SiO2(101) (α-cristobalite, 4.9 single silanols/nm²), band of the Si-O stretch of O bonded to Hf and Si (mixed with the Hf-O stretch of O bonded to Hf and Si; one mode per cell) at the reacting site after the step O-HfI3* + H2O → O-HfI2(OH)* + HI (earlier: HfI4 binds at O-H and loses I as HI), lateral cell size 1.6 nm² | r2SCAN+rVV10 (remark: the product may have lower forms) | ⟨d⟩ of the stretching bonds 1.622 Å | longitudinal Cartesian force constant between the bonded atoms 23.4 eV/Å² | weight of the assigned motion in the band 54 %
β-Si3N4(0001) with 6.0 NH2 and 6.0 NH per nm², band of the N-H stretch of hydrogen-bonded NH2 bonded to Hf and Si (one mode per cell) at the reacting site before the step N-HfCl3* + N2H4 → N-HfCl2(NHNH2)* + HCl (earlier: HfCl4 binds at N-H and loses Cl as HCl), 1.5 nm² cell | rev-vdW-DF2 | ⟨d⟩ of the stretching bonds 1.036 Å
monoclinic HfO2(001) surface after amination, with 3.8 bridging NH2 per nm² and 3.8 bridging OH per nm², band of the antisymmetric C-H stretch of CH3 bonded to Si (6 modes per cell) at the reacting site after the step N-H* + SiMe3(NMe2) → N-SiMe3* + HNMe2, lateral cell size 1.1 nm² | rev-vdW-DF2 (remark: the product may have lower forms) | ⟨d⟩ of the stretching bonds 1.103 Å